Sc$_{2}$Fe$_{3}$Al [#194], (10-10) face, 4.3 Å film / PBEsol+DMFT / calculated band gap 0.00 eV